Calculated properties

| compound | symmetry | theory | remark | E_mix (ref. Sc2Mn3Zn4 and Sc2Mn3Cd4, both Fmmm) [meV per atom] |
|---|---|---|---|---|
| Sc2Mn3Zn3Cd | Cm | PBEsol | doubtful: the cell and its end members may not have kept one structure | 8.679 |